DFT results

DD-PBE0 on HSE06 geometries predicts that Cd on Al's site in wurtzite AlN (P63mc) (charge +1, spin 1, about C1 symmetry, nucleus: N with 3 Al at 1.85 to 1.90 Å and 1 Cd at 2.11 Å, 3.47 Å from the atom with the most spin) has an isotropic ¹⁴N hyperfine coupling a of 3.47 MHz, an axial ¹⁴N hyperfine coupling b (A∥ = a + 2b) of 7.15 MHz, a quadrupole coupling eQVzz/h of ¹⁴N of 3.18 MHz and a net spin on the atom (in its Voronoi cell) of 0.304 electrons. DD-PBE0 on HSE06 geometries gives the v_Ga–Sn_Ga pair in wurtzite gallium nitride (charge 0, spin 1, about Cs symmetry, nucleus: N with 3 Ga at 1.92 to 1.93 Å, with the most spin, mean of 2 alike) an isotropic ¹⁴N hyperfine coupling a of 17.0 MHz, an axial ¹⁴N hyperfine coupling b (A∥ = a + 2b) of 19.0 MHz, a quadrupole coupling eQVzz/h of ¹⁴N of 4.05 MHz and a net spin on the atom (in its Voronoi cell) of 0.834 electrons.